First-principles data

Task: estimate the HSE result for TaTiSb (#129).
Answer: computed energy gap 0.00 eV

Q: What does r2SCAN+D3(BJ)-ATM+SOC give for Ta2NbS6 (#8)?
A: The computed energy gap is 0.00 eV.

Q: What does HSE give for LuAlB2O6 (#148)?
A: The computed energy gap is 7.76 eV.

Q: What does LDA give for TaCo2Cu (#123)?
A: The computed energy gap is 0.00 eV.

Q: What does HSE give for PdAuCu2 (#160)?
A: The computed energy gap is 0.00 eV.

Task: estimate the PBEsol+DMFT result for Hf2ZrVN4 (#156).
Answer: computed energy gap 0.00 eV

Q: What does GGA-PBEsol give for BaSnHgO2Cl2 (#8)?
A: The computed energy gap is 2.30 eV.

Task: estimate the HSE result for Sc2InSe (#160).
Answer: computed energy gap 0.00 eV

Q: What does AM05 give for GaAl4P5 (I-4) (+1% biaxial strain in the (110) plane)?
A: The computed energy gap is 1.41 eV.

Q: What does HSE give for RuMoCN (#38)?
A: The computed energy gap is 0.00 eV.

Q: What does LDA give for Al4NP2Bi (P-4m2)?
A: The computed energy gap is 0.00 eV.

Task: estimate the TM result for K4HClBr2 (#10).
Answer: computed energy gap 3.79 eV